Relaxed structures from a DFT study of Si2Cl6 adsorbed on Co/Si-terminated CoSi(100) precovered with 1.3 iPr-amd per nm²

They can include metastable forms and reference structures, such as a clean host or a free molecule. Learned potentials proposed many of the starting structures, and made any amorphous part.

A slab (C16Cl6Co64H34N4Si66), relaxed in rev-vdW-DF2 with the first 64 atoms held:
190
Lattice="12.4992 0 0 0 12.4992 0 0 0 27.5" pbc="T T F"
Co 0 2.219 6
Co 6.25 2.219 6
Co 3.125 5.344 6
Co 9.374 5.344 6
Co 0 8.469 6
Co 6.25 8.469 6
Co 3.125 11.594 6
Co 9.374 11.594 6
Si 0.983 0 6.055
Si 7.232 0 6.055
Si 4.107 3.125 6.055
Si 10.357 3.125 6.055
Si 0.983 6.25 6.055
Si 7.232 6.25 6.055
Si 4.107 9.374 6.055
Si 10.357 9.374 6.055
Si 4.687 0.58 6.874
Si 10.937 0.58 6.874
Co 2.468 1.562 6.929
Co 8.718 1.562 6.929
Si 1.562 3.704 6.874
Si 7.812 3.704 6.874
Co 5.593 4.687 6.929
Co 11.842 4.687 6.929
Si 4.687 6.829 6.874
Si 10.937 6.829 6.874
Co 2.468 7.812 6.929
Co 8.718 7.812 6.929
Si 1.562 9.954 6.874
Si 7.812 9.954 6.874
Co 5.593 10.937 6.929
Co 11.842 10.937 6.929
Co 4.687 2.468 8.21
Co 10.937 2.468 8.21
Co 1.562 5.593 8.21
Co 7.812 5.593 8.21
Co 4.687 8.718 8.21
Co 10.937 8.718 8.21
Co 1.562 11.842 8.21
Co 7.812 11.842 8.21
Si 0.58 1.562 8.264
Si 6.829 1.562 8.264
Si 3.704 4.687 8.264
Si 9.954 4.687 8.264
Si 0.58 7.812 8.264
Si 6.829 7.812 8.264
Si 3.704 10.937 8.264
Si 9.954 10.937 8.264
Co 5.344 0 9.138
Co 11.594 0 9.138
Si 3.125 0.983 9.084
Si 9.374 0.983 9.084
Co 2.219 3.125 9.138
Co 8.469 3.125 9.138
Si 0 4.107 9.084
Si 6.25 4.107 9.084
Co 5.344 6.25 9.138
Co 11.594 6.25 9.138
Si 3.125 7.232 9.084
Si 9.374 7.232 9.084
Co 2.219 9.374 9.138
Co 8.469 9.374 9.138
Si 0 10.357 9.084
Si 6.25 10.357 9.084
Co 0.014 2.218 10.43
Co 6.266 2.216 10.421
Co 3.131 5.33 10.417
Co 9.406 5.34 10.421
Co 0.012 8.469 10.418
Co 6.265 8.472 10.419
Co 3.138 11.606 10.427
Co 9.394 11.593 10.428
Si 0.981 0.007 10.494
Si 4.104 3.128 10.484
Si 10.368 3.109 10.51
Si 0.978 6.223 10.491
Si 7.244 6.253 10.473
Si 4.107 9.381 10.474
Si 10.36 9.381 10.489
Si 7.245 12.492 10.492
Si 4.7 0.567 11.296
Si 10.966 0.559 11.347
Co 2.466 1.554 11.349
Si 1.566 3.67 11.347
Si 7.83 3.697 11.277
Co 5.598 4.686 11.312
Si 4.684 6.817 11.294
Si 10.956 6.819 11.296
Co 2.473 7.778 11.277
Co 8.719 7.83 11.323
Si 1.576 9.944 11.289
Si 7.819 9.942 11.322
Co 5.605 10.917 11.299
Co 11.847 10.937 11.337
Co 8.757 1.505 11.352
Co 11.863 4.644 11.352
Co 4.732 2.48 12.581
Co 10.993 2.469 12.633
Co 1.587 5.573 12.606
Co 7.871 5.625 12.572
Co 4.715 8.74 12.571
Co 10.947 8.741 12.602
Co 1.602 11.841 12.607
Co 7.855 11.802 12.608
Si 6.85 1.533 12.759
Si 3.713 4.644 12.822
Si 0.598 7.792 12.801
Si 6.841 7.785 12.755
Si 9.941 10.884 12.839
Si 0.58 1.517 12.886
Si 9.999 4.655 12.86
Si 3.738 10.909 12.875
Co 8.448 3.097 13.344
Si 3.23 0.886 13.445
Si 6.346 4.071 13.418
Co 5.34 6.182 13.45
Co 11.597 6.217 13.397
Si 9.461 7.143 13.435
Si 3.175 7.168 13.407
Co 2.219 9.298 13.391
Si 0.098 10.251 13.429
Co 5.349 12.45 13.413
Si 6.271 10.319 13.47
Si 9.521 0.932 13.607
Co 2.26 2.987 13.559
Co 11.595 12.339 13.594
Si 0.143 4.029 13.703
Co 8.351 9.201 13.788
H 7.562 1.827 15.062
H 4.327 2.806 15.223
H 12.045 6.75 15.245
N 9.295 0.842 15.403
N 2.362 3.295 15.464
H 10.73 4.731 15.548
Cl 5.672 6.883 15.548
H 0.912 12 15.55
N 11.412 12.42 15.534
N 0.164 4.046 15.557
Si 7.584 8.281 15.725
H 6.087 0.341 15.826
Cl 9.328 9.8 15.909
C 8.013 1.346 15.956
H 12.213 9.826 15.969
C 10.299 0.303 16.145
C 3.69 3.009 16.095
H 7.447 11.747 16.125
C 1.351 3.768 16.174
C 11.591 4.829 16.233
H 3.365 0.866 16.338
C 11.967 6.315 16.275
C 0.11 11.956 16.303
C 7.043 0.236 16.377
H 8.751 3.302 16.531
H 5.404 4.275 16.516
H 3.876 5.152 16.54
H 0.456 6.484 16.729
Cl 8.615 6.687 16.699
C 4.349 4.201 16.816
H 11.213 6.913 16.802
C 0.047 10.499 16.774
C 3.706 1.731 16.929
C 8.122 2.503 16.947
H 0.582 1.434 17.039
Cl 4.735 10.255 16.992
H 7.116 2.924 17.099
H 1.057 10.183 17.081
H 4.737 1.528 17.252
C 0.561 0.403 17.416
H 6.806 0.257 17.451
C 10.063 0.136 17.624
H 11.069 3.21 17.605
C 11.08 4.309 17.585
Si 6.372 9.127 17.611
H 11.867 10.343 17.624
H 1.581 0.123 17.709
C 1.472 3.986 17.663
H 10.047 4.657 17.715
H 3.082 1.802 17.829
H 9.004 12.44 17.815
H 8.509 2.212 17.933
H 4.334 4.115 17.913
H 1.242 5.023 17.936
H 2.472 3.765 18.023
H 10.626 11.788 18.019
H 10.353 1.038 18.183
H 0.774 3.334 18.2
H 12.442 0.362 18.321
H 11.648 4.68 18.446
Cl 5.616 7.612 18.808
Cl 7.469 10.286 18.943

A slab (C16Cl6Co64H34N4Si66), relaxed in rev-vdW-DF2 with the first 64 atoms held:
190
Lattice="12.4992 0 0 0 12.4992 0 0 0 27.5" pbc="T T F"
Co 0 2.219 6
Co 6.25 2.219 6
Co 3.125 5.344 6
Co 9.374 5.344 6
Co 0 8.469 6
Co 6.25 8.469 6
Co 3.125 11.594 6
Co 9.374 11.594 6
Si 0.983 0 6.055
Si 7.232 0 6.055
Si 4.107 3.125 6.055
Si 10.357 3.125 6.055
Si 0.983 6.25 6.055
Si 7.232 6.25 6.055
Si 4.107 9.374 6.055
Si 10.357 9.374 6.055
Si 4.687 0.58 6.874
Si 10.937 0.58 6.874
Co 2.468 1.562 6.929
Co 8.718 1.562 6.929
Si 1.562 3.704 6.874
Si 7.812 3.704 6.874
Co 5.593 4.687 6.929
Co 11.842 4.687 6.929
Si 4.687 6.829 6.874
Si 10.937 6.829 6.874
Co 2.468 7.812 6.929
Co 8.718 7.812 6.929
Si 1.562 9.954 6.874
Si 7.812 9.954 6.874
Co 5.593 10.937 6.929
Co 11.842 10.937 6.929
Co 4.687 2.468 8.21
Co 10.937 2.468 8.21
Co 1.562 5.593 8.21
Co 7.812 5.593 8.21
Co 4.687 8.718 8.21
Co 10.937 8.718 8.21
Co 1.562 11.842 8.21
Co 7.812 11.842 8.21
Si 0.58 1.562 8.264
Si 6.829 1.562 8.264
Si 3.704 4.687 8.264
Si 9.954 4.687 8.264
Si 0.58 7.812 8.264
Si 6.829 7.812 8.264
Si 3.704 10.937 8.264
Si 9.954 10.937 8.264
Co 5.344 0 9.138
Co 11.594 0 9.138
Si 3.125 0.983 9.084
Si 9.374 0.983 9.084
Co 2.219 3.125 9.138
Co 8.469 3.125 9.138
Si 0 4.107 9.084
Si 6.25 4.107 9.084
Co 5.344 6.25 9.138
Co 11.594 6.25 9.138
Si 3.125 7.232 9.084
Si 9.374 7.232 9.084
Co 2.219 9.374 9.138
Co 8.469 9.374 9.138
Si 0 10.357 9.084
Si 6.25 10.357 9.084
Co 0.014 2.218 10.43
Co 6.267 2.217 10.421
Co 3.131 5.33 10.417
Co 9.407 5.34 10.421
Co 0.013 8.469 10.418
Co 6.266 8.473 10.42
Co 3.139 11.606 10.427
Co 9.395 11.594 10.428
Si 0.981 0.007 10.494
Si 4.104 3.128 10.484
Si 10.368 3.11 10.51
Si 0.978 6.223 10.491
Si 7.245 6.253 10.473
Si 4.107 9.382 10.474
Si 10.361 9.382 10.489
Si 7.246 12.492 10.492
Si 4.7 0.568 11.296
Si 10.967 0.561 11.347
Co 2.466 1.554 11.349
Si 1.566 3.671 11.347
Si 7.831 3.697 11.277
Co 5.599 4.687 11.311
Si 4.685 6.817 11.295
Si 10.957 6.819 11.297
Co 2.473 7.778 11.278
Co 8.72 7.83 11.323
Si 1.577 9.944 11.289
Si 7.819 9.943 11.322
Co 5.606 10.918 11.299
Co 11.848 10.937 11.337
Co 8.758 1.506 11.353
Co 11.863 4.645 11.352
Co 4.732 2.48 12.581
Co 10.995 2.471 12.634
Co 1.589 5.574 12.605
Co 7.872 5.626 12.572
Co 4.716 8.742 12.571
Co 10.947 8.742 12.602
Co 1.603 11.842 12.606
Co 7.856 11.803 12.609
Si 6.85 1.533 12.758
Si 3.714 4.645 12.823
Si 0.599 7.792 12.8
Si 6.843 7.787 12.756
Si 9.943 10.886 12.839
Si 0.581 1.518 12.887
Si 10 4.655 12.863
Si 3.739 10.91 12.874
Co 8.447 3.098 13.345
Si 3.231 0.886 13.444
Si 6.346 4.072 13.416
Co 5.341 6.184 13.45
Co 11.598 6.217 13.398
Si 9.462 7.145 13.437
Si 3.177 7.169 13.408
Co 2.22 9.298 13.391
Si 0.099 10.251 13.43
Co 5.35 12.452 13.413
Si 6.272 10.32 13.47
Si 9.526 0.933 13.605
Co 2.262 2.987 13.558
Co 11.599 12.34 13.594
Si 0.148 4.033 13.708
Co 8.353 9.205 13.787
H 7.591 1.873 15.059
H 4.33 2.771 15.219
H 12.048 6.763 15.238
N 9.306 0.857 15.401
N 2.374 3.297 15.462
Cl 5.684 6.882 15.549
N 11.42 12.426 15.535
N 0.18 4.059 15.562
H 10.745 4.74 15.565
H 0.919 12.006 15.556
Si 7.587 8.289 15.726
H 6.095 0.403 15.817
Cl 9.323 9.82 15.906
C 8.034 1.384 15.955
H 12.216 9.832 15.97
C 10.307 0.315 16.145
C 3.7 2.995 16.091
H 7.44 11.794 16.13
C 1.371 3.782 16.174
C 11.611 4.846 16.242
C 11.983 6.333 16.27
C 0.114 11.962 16.307
C 7.047 0.289 16.375
H 3.342 0.861 16.357
H 8.815 3.322 16.529
H 5.432 4.25 16.473
H 3.912 5.138 16.53
H 0.476 6.509 16.713
Cl 8.625 6.709 16.716
C 4.383 4.183 16.796
H 11.232 6.931 16.802
C 0.049 10.504 16.776
C 3.694 1.727 16.94
C 8.166 2.539 16.945
Cl 4.739 10.282 16.96
H 0.582 1.439 17.052
H 7.17 2.984 17.093
H 1.057 10.186 17.086
H 4.72 1.511 17.27
H 6.804 0.318 17.448
C 0.562 0.406 17.424
C 10.069 0.15 17.624
H 11.107 3.237 17.634
C 11.114 4.336 17.603
Si 6.366 9.15 17.598
H 11.865 10.348 17.624
H 1.582 0.126 17.719
C 1.505 4.017 17.659
H 10.082 4.682 17.739
H 3.067 1.818 17.836
H 9.007 12.465 17.813
H 8.543 2.241 17.932
H 4.391 4.097 17.894
H 1.261 5.053 17.923
H 2.512 3.818 18.009
H 10.622 11.795 18.018
H 10.367 1.048 18.184
H 0.824 3.36 18.212
H 12.442 0.36 18.327
H 11.689 4.716 18.455
Cl 5.594 7.647 18.801
Cl 7.458 10.315 18.93

A slab (C16Cl6Co64H34N4Si66), relaxed in rev-vdW-DF2 with the first 64 atoms held:
190
Lattice="12.4992 0 0 0 12.4992 0 0 0 27.5" pbc="T T F"
Co 0 2.219 6
Co 6.25 2.219 6
Co 3.125 5.344 6
Co 9.374 5.344 6
Co 0 8.469 6
Co 6.25 8.469 6
Co 3.125 11.594 6
Co 9.374 11.594 6
Si 0.983 0 6.055
Si 7.232 0 6.055
Si 4.107 3.125 6.055
Si 10.357 3.125 6.055
Si 0.983 6.25 6.055
Si 7.232 6.25 6.055
Si 4.107 9.374 6.055
Si 10.357 9.374 6.055
Si 4.687 0.58 6.874
Si 10.937 0.58 6.874
Co 2.468 1.562 6.929
Co 8.718 1.562 6.929
Si 1.562 3.704 6.874
Si 7.812 3.704 6.874
Co 5.593 4.687 6.929
Co 11.842 4.687 6.929
Si 4.687 6.829 6.874
Si 10.937 6.829 6.874
Co 2.468 7.812 6.929
Co 8.718 7.812 6.929
Si 1.562 9.954 6.874
Si 7.812 9.954 6.874
Co 5.593 10.937 6.929
Co 11.842 10.937 6.929
Co 4.687 2.468 8.21
Co 10.937 2.468 8.21
Co 1.562 5.593 8.21
Co 7.812 5.593 8.21
Co 4.687 8.718 8.21
Co 10.937 8.718 8.21
Co 1.562 11.842 8.21
Co 7.812 11.842 8.21
Si 0.58 1.562 8.264
Si 6.829 1.562 8.264
Si 3.704 4.687 8.264
Si 9.954 4.687 8.264
Si 0.58 7.812 8.264
Si 6.829 7.812 8.264
Si 3.704 10.937 8.264
Si 9.954 10.937 8.264
Co 5.344 0 9.138
Co 11.594 0 9.138
Si 3.125 0.983 9.084
Si 9.374 0.983 9.084
Co 2.219 3.125 9.138
Co 8.469 3.125 9.138
Si 0 4.107 9.084
Si 6.25 4.107 9.084
Co 5.344 6.25 9.138
Co 11.594 6.25 9.138
Si 3.125 7.232 9.084
Si 9.374 7.232 9.084
Co 2.219 9.374 9.138
Co 8.469 9.374 9.138
Si 0 10.357 9.084
Si 6.25 10.357 9.084
Co 0.009 2.213 10.429
Co 6.268 2.21 10.432
Co 3.148 5.338 10.409
Co 9.404 5.338 10.419
Co 0.01 8.473 10.423
Co 6.282 8.473 10.418
Co 3.134 11.605 10.423
Co 9.387 11.586 10.432
Si 0.977 0.014 10.486
Si 4.114 3.123 10.476
Si 10.357 3.096 10.499
Si 7.254 6.249 10.47
Si 0.983 6.252 10.463
Si 4.118 9.378 10.459
Si 10.363 9.37 10.498
Si 7.242 12.496 10.499
Si 10.946 0.543 11.349
Si 4.695 0.575 11.322
Co 2.448 1.584 11.35
Si 1.574 3.682 11.311
Si 7.835 3.681 11.287
Co 11.855 4.639 11.335
Co 5.601 4.685 11.31
Si 4.707 6.811 11.288
Si 10.965 6.811 11.315
Co 2.466 7.813 11.292
Co 8.739 7.815 11.341
Si 1.576 9.941 11.308
Si 7.835 9.934 11.323
Co 5.598 10.933 11.321
Co 11.848 10.93 11.34
Co 8.738 1.505 11.365
Co 1.586 5.584 12.527
Co 4.733 8.715 12.549
Co 10.953 2.433 12.621
Co 4.704 2.481 12.592
Co 7.87 5.614 12.574
Co 10.966 8.733 12.625
Co 7.836 11.796 12.619
Co 1.582 11.853 12.592
Si 6.849 7.752 12.749
Si 3.688 10.916 12.727
Si 6.83 1.492 12.839
Si 3.708 4.636 12.797
Si 9.972 4.656 12.807
Si 0.607 7.783 12.843
Si 9.942 10.888 12.841
Si 0.573 1.501 12.893
Co 8.438 3.075 13.385
Si 6.344 4.054 13.392
Co 11.622 6.18 13.429
Si 3.19 7.121 13.356
Si 0.102 10.246 13.431
Si 6.259 10.257 13.447
Si 3.153 0.955 13.452
Si 0.047 3.953 13.475
Co 5.328 6.163 13.486
Si 9.498 7.13 13.482
Co 2.273 9.264 13.5
Co 5.276 12.393 13.504
Co 2.196 3.085 13.615
Co 11.596 12.331 13.586
Si 9.493 0.91 13.693
Co 8.395 9.199 13.71
N 12.445 4.791 15.086
H 4.713 2.841 15.173
H 7.387 1.167 15.424
H 8.544 3.405 15.39
H 0.91 11.616 15.382
N 9.402 0.848 15.536
N 2.135 3.976 15.463
H 10.526 4.185 15.468
N 11.565 12.494 15.52
Cl 5.683 6.677 15.641
C 1.229 4.908 15.679
Si 7.385 8.571 15.677
Cl 3.031 9.449 15.695
Cl 8.965 10.201 15.847
Cl 5.115 12.069 15.822
H 0.988 6.994 15.912
H 10.755 6.695 16.043
Si 5.231 9.864 15.966
C 11.341 4.59 16.09
C 10.518 0.439 16.203
C 8.163 1.383 16.18
C 4.258 2.826 16.17
C 0.274 11.935 16.218
H 1.35 1.319 16.277
H 3.734 1.866 16.289
C 8.224 2.901 16.335
H 3.863 4.927 16.253
C 3.308 3.984 16.409
H 11.935 9.936 16.379
C 1.463 6.17 16.466
H 12.003 2.596 16.639
H 7.236 3.312 16.592
H 2.533 6.391 16.579
C 10.829 5.861 16.758
C 1.165 0.456 16.937
H 5.059 2.871 16.923
C 12.472 10.66 17.013
H 8.938 3.209 17.113
C 11.729 3.541 17.124
H 2.136 12.473 17.137
H 9.82 5.673 17.15
H 0.922 10.203 17.328
H 7.704 12.14 17.443
C 7.642 0.736 17.472
H 1.009 6.154 17.467
Cl 8.027 7.683 17.495
H 6.58 1.001 17.561
H 11.454 6.181 17.604
C 10.512 0.463 17.708
H 0.075 3.873 17.743
H 10.886 3.366 17.806
H 0.783 0.83 17.898
C 2.865 3.876 17.878
H 11.865 10.825 17.912
H 2.359 2.913 18.045
H 11.517 0.39 18.116
H 10.065 1.387 18.082
Cl 5.077 9.76 18.077
H 9.923 12.117 18.092
H 2.206 4.68 18.217
H 8.136 1.103 18.379
H 3.76 3.901 18.516

A slab (C16Cl6Co64H34N4Si66), relaxed in rev-vdW-DF2 with the first 64 atoms held:
190
Lattice="12.4992 0 0 0 12.4992 0 0 0 27.5" pbc="T T F"
Co 0 2.219 6
Co 6.25 2.219 6
Co 3.125 5.344 6
Co 9.374 5.344 6
Co 0 8.469 6
Co 6.25 8.469 6
Co 3.125 11.594 6
Co 9.374 11.594 6
Si 0.983 0 6.055
Si 7.232 0 6.055
Si 4.107 3.125 6.055
Si 10.357 3.125 6.055
Si 0.983 6.25 6.055
Si 7.232 6.25 6.055
Si 4.107 9.374 6.055
Si 10.357 9.374 6.055
Si 4.687 0.58 6.874
Si 10.937 0.58 6.874
Co 2.468 1.562 6.929
Co 8.718 1.562 6.929
Si 1.562 3.704 6.874
Si 7.812 3.704 6.874
Co 5.593 4.687 6.929
Co 11.842 4.687 6.929
Si 4.687 6.829 6.874
Si 10.937 6.829 6.874
Co 2.468 7.812 6.929
Co 8.718 7.812 6.929
Si 1.562 9.954 6.874
Si 7.812 9.954 6.874
Co 5.593 10.937 6.929
Co 11.842 10.937 6.929
Co 4.687 2.468 8.21
Co 10.937 2.468 8.21
Co 1.562 5.593 8.21
Co 7.812 5.593 8.21
Co 4.687 8.718 8.21
Co 10.937 8.718 8.21
Co 1.562 11.842 8.21
Co 7.812 11.842 8.21
Si 0.58 1.562 8.264
Si 6.829 1.562 8.264
Si 3.704 4.687 8.264
Si 9.954 4.687 8.264
Si 0.58 7.812 8.264
Si 6.829 7.812 8.264
Si 3.704 10.937 8.264
Si 9.954 10.937 8.264
Co 5.344 0 9.138
Co 11.594 0 9.138
Si 3.125 0.983 9.084
Si 9.374 0.983 9.084
Co 2.219 3.125 9.138
Co 8.469 3.125 9.138
Si 0 4.107 9.084
Si 6.25 4.107 9.084
Co 5.344 6.25 9.138
Co 11.594 6.25 9.138
Si 3.125 7.232 9.084
Si 9.374 7.232 9.084
Co 2.219 9.374 9.138
Co 8.469 9.374 9.138
Si 0 10.357 9.084
Si 6.25 10.357 9.084
Co 0.012 2.215 10.431
Co 6.269 2.209 10.434
Co 3.147 5.333 10.41
Co 9.405 5.339 10.417
Co 0.011 8.471 10.427
Co 6.276 8.474 10.42
Co 3.134 11.607 10.427
Co 9.391 11.591 10.43
Si 0.977 0.012 10.493
Si 7.246 0.004 10.494
Si 4.114 3.121 10.482
Si 10.36 3.099 10.499
Si 0.981 6.245 10.466
Si 7.251 6.251 10.469
Si 4.111 9.379 10.462
Si 10.364 9.373 10.499
Si 4.699 0.57 11.327
Si 1.579 3.681 11.316
Si 7.835 3.684 11.286
Co 11.857 4.641 11.335
Co 5.6 4.685 11.308
Si 4.698 6.813 11.296
Si 10.959 6.816 11.315
Co 2.473 7.794 11.281
Co 8.73 7.824 11.339
Si 1.573 9.943 11.297
Si 7.842 9.944 11.304
Co 5.597 10.937 11.3
Co 11.848 10.932 11.34
Si 10.947 0.547 11.351
Co 8.74 1.511 11.364
Co 2.453 1.578 11.358
Co 1.591 5.585 12.533
Co 10.958 2.443 12.62
Co 4.711 2.471 12.597
Co 7.871 5.617 12.569
Co 4.717 8.73 12.56
Co 10.946 8.738 12.63
Co 1.592 11.85 12.605
Co 7.852 11.803 12.611
Si 6.846 7.753 12.747
Si 6.84 1.49 12.844
Si 3.716 4.649 12.816
Si 9.973 4.661 12.809
Si 0.598 7.784 12.837
Si 3.698 10.905 12.773
Si 9.945 10.889 12.85
Si 0.578 1.507 12.891
Co 8.438 3.083 13.386
Si 6.34 4.058 13.387
Co 11.614 6.186 13.418
Si 3.187 7.152 13.386
Co 2.221 9.296 13.425
Si 0.089 10.247 13.435
Si 6.289 10.258 13.374
Si 3.17 0.945 13.46
Si 0.053 3.962 13.486
Co 5.342 6.171 13.481
Si 9.48 7.14 13.484
Co 5.309 12.36 13.51
Co 2.209 3.081 13.615
Co 11.595 12.345 13.58
Si 9.502 0.928 13.697
Co 8.351 9.209 13.762
N 12.477 4.776 15.111
H 4.742 2.806 15.161
H 8.58 3.443 15.349
H 7.409 1.203 15.447
H 0.934 11.665 15.357
N 11.582 0.02 15.514
N 9.423 0.882 15.543
N 2.169 3.958 15.462
H 10.545 4.225 15.496
Cl 5.821 6.681 15.629
C 1.26 4.886 15.694
Si 7.312 8.587 15.697
H 1.047 6.974 15.918
Cl 8.894 10.264 15.875
Cl 5.247 12.02 15.856
H 10.835 6.755 15.992
C 11.362 4.635 16.111
C 10.542 0.469 16.204
C 8.194 1.437 16.188
C 4.291 2.797 16.159
H 3.911 4.902 16.233
C 0.301 11.972 16.2
H 1.342 1.375 16.27
H 3.76 1.841 16.283
C 8.258 2.958 16.304
Cl 3.471 9.29 16.263
C 3.35 3.964 16.398
H 11.948 9.979 16.372
C 1.504 6.146 16.482
Si 5.444 9.967 16.519
H 7.271 3.377 16.553
H 2.575 6.352 16.604
H 11.98 2.648 16.731
C 10.867 5.939 16.731
C 1.184 0.5 16.919
H 5.096 2.839 16.909
C 0.024 10.689 16.989
H 2.167 0.033 17.096
H 8.975 3.282 17.073
H 9.843 5.79 17.101
C 11.722 3.614 17.183
H 0.983 10.216 17.249
C 7.691 0.834 17.508
H 1.038 6.142 17.477
Cl 7.995 7.759 17.535
H 7.77 12.24 17.524
H 6.626 1.087 17.596
H 11.478 6.265 17.585
C 10.547 0.489 17.709
H 0.073 3.949 17.795
H 0.813 0.851 17.892
H 10.873 3.477 17.868
C 2.917 3.864 17.872
H 11.963 10.847 17.92
H 2.398 2.909 18.043
H 11.554 0.394 18.108
H 10.123 1.421 18.091
H 9.946 12.152 18.094
H 2.27 4.676 18.215
H 8.187 1.245 18.395
H 3.817 3.877 18.504
Cl 5.604 10.262 18.57

A slab (C16Cl6Co64H34N4Si66), relaxed in rev-vdW-DF2 with the first 64 atoms held:
190
Lattice="12.4992 0 0 0 12.4992 0 0 0 27.5" pbc="T T F"
Co 0 2.219 6
Co 6.25 2.219 6
Co 3.125 5.344 6
Co 9.374 5.344 6
Co 0 8.469 6
Co 6.25 8.469 6
Co 3.125 11.594 6
Co 9.374 11.594 6
Si 0.983 0 6.055
Si 7.232 0 6.055
Si 4.107 3.125 6.055
Si 10.357 3.125 6.055
Si 0.983 6.25 6.055
Si 7.232 6.25 6.055
Si 4.107 9.374 6.055
Si 10.357 9.374 6.055
Si 4.687 0.58 6.874
Si 10.937 0.58 6.874
Co 2.468 1.562 6.929
Co 8.718 1.562 6.929
Si 1.562 3.704 6.874
Si 7.812 3.704 6.874
Co 5.593 4.687 6.929
Co 11.842 4.687 6.929
Si 4.687 6.829 6.874
Si 10.937 6.829 6.874
Co 2.468 7.812 6.929
Co 8.718 7.812 6.929
Si 1.562 9.954 6.874
Si 7.812 9.954 6.874
Co 5.593 10.937 6.929
Co 11.842 10.937 6.929
Co 4.687 2.468 8.21
Co 10.937 2.468 8.21
Co 1.562 5.593 8.21
Co 7.812 5.593 8.21
Co 4.687 8.718 8.21
Co 10.937 8.718 8.21
Co 1.562 11.842 8.21
Co 7.812 11.842 8.21
Si 0.58 1.562 8.264
Si 6.829 1.562 8.264
Si 3.704 4.687 8.264
Si 9.954 4.687 8.264
Si 0.58 7.812 8.264
Si 6.829 7.812 8.264
Si 3.704 10.937 8.264
Si 9.954 10.937 8.264
Co 5.344 0 9.138
Co 11.594 0 9.138
Si 3.125 0.983 9.084
Si 9.374 0.983 9.084
Co 2.219 3.125 9.138
Co 8.469 3.125 9.138
Si 0 4.107 9.084
Si 6.25 4.107 9.084
Co 5.344 6.25 9.138
Co 11.594 6.25 9.138
Si 3.125 7.232 9.084
Si 9.374 7.232 9.084
Co 2.219 9.374 9.138
Co 8.469 9.374 9.138
Si 0 10.357 9.084
Si 6.25 10.357 9.084
Co 0.015 2.223 10.425
Co 6.262 2.212 10.421
Co 3.137 5.346 10.426
Co 9.386 5.339 10.427
Co 0.015 8.474 10.425
Co 6.263 8.462 10.421
Co 3.137 11.598 10.425
Co 9.388 11.59 10.428
Si 4.106 3.12 10.484
Si 10.364 3.125 10.496
Si 0.981 6.245 10.493
Si 7.234 6.247 10.492
Si 4.107 9.37 10.482
Si 10.364 9.376 10.496
Si 0.983 12.497 10.495
Si 7.233 12.497 10.491
Si 4.7 0.56 11.297
Si 10.947 0.585 11.289
Co 8.733 1.543 11.302
Co 2.469 1.563 11.341
Si 1.577 3.688 11.333
Si 7.814 3.694 11.301
Co 5.609 4.646 11.303
Co 11.867 4.65 11.334
Si 4.702 6.808 11.295
Si 10.944 6.833 11.286
Co 2.47 7.811 11.335
Co 8.735 7.79 11.305
Si 1.58 9.94 11.329
Si 7.816 9.942 11.301
Co 5.608 10.897 11.302
Co 11.867 10.902 11.338
Co 4.732 2.464 12.594
Co 11.001 2.514 12.623
Co 1.577 5.588 12.602
Co 7.852 5.617 12.613
Co 4.732 8.713 12.591
Co 11.001 8.761 12.62
Co 1.581 11.841 12.603
Co 7.851 11.865 12.61
Si 3.709 4.633 12.809
Si 9.977 4.678 12.799
Si 0.612 7.813 12.846
Si 3.711 10.884 12.813
Si 9.976 10.928 12.801
Si 6.854 1.537 12.857
Si 0.612 1.565 12.854
Si 6.854 7.785 12.856
Co 11.588 6.228 13.349
Si 3.208 0.875 13.447
Si 9.469 0.96 13.439
Co 8.46 3.077 13.408
Co 5.329 6.169 13.399
Si 3.208 7.118 13.437
Si 9.478 7.208 13.45
Co 8.461 9.326 13.409
Co 5.33 12.42 13.401
Co 11.585 12.479 13.36
Si 6.346 4.055 13.465
Co 2.251 9.256 13.548
Si 6.342 10.301 13.459
Co 2.246 3.01 13.564
Si 0.126 4.061 13.632
Si 0.134 10.309 13.619
H 10.555 4.514 15.242
H 10.53 10.66 15.24
H 4.181 2.767 15.299
H 4.147 8.889 15.325
N 12.492 10.163 15.444
N 2.219 3.297 15.477
N 0.009 3.995 15.466
N 2.195 9.467 15.465
H 11.757 0.236 15.681
C 3.522 2.997 16.148
C 1.162 3.734 16.146
C 11.223 4.369 16.11
C 1.114 9.83 16.137
C 11.251 10.658 16.078
H 4.141 11.197 16.109
H 4.197 5.057 16.168
H 11.761 6.474 16.205
C 3.472 9.139 16.156
H 10.49 2.345 16.253
H 2.974 0.912 16.405
H 2.82 7.098 16.455
C 11.366 12.119 16.518
H 10.376 0.014 16.788
C 4.204 4.183 16.837
C 11.225 5.73 16.82
H 10.712 8.677 16.798
C 4.137 10.351 16.815
Cl 7.466 12.037 16.755
C 10.57 3.231 16.897
H 10.184 6.075 16.928
C 3.478 1.709 16.976
H 5.259 3.918 17.017
C 3.392 7.865 17.004
Cl 7.279 8.13 17
H 5.188 10.098 17.017
C 10.613 9.727 17.11
H 9.537 9.955 17.133
H 4.507 1.374 17.182
H 9.551 3.534 17.185
H 4.404 7.467 17.17
H 12.041 12.271 17.376
C 1.217 4.035 17.624
C 1.062 9.832 17.646
H 11.104 2.945 17.815
H 3.766 4.474 17.801
H 1.475 5.097 17.77
H 11.676 5.712 17.822
H 3.686 10.687 17.759
H 2.962 1.812 17.942
H 2.924 8.007 17.988
H 0.564 8.916 17.999
H 0.495 10.687 18.027
H 1.969 3.432 18.133
H 0.255 3.858 18.107
H 10.998 9.841 18.13
H 2.055 9.863 18.088
Si 7.425 11.392 18.699
Si 7.311 9.016 18.85
Cl 5.795 12.206 19.645
Cl 9.109 12.053 19.673
Cl 8.919 8.302 19.909
Cl 5.612 8.507 19.886
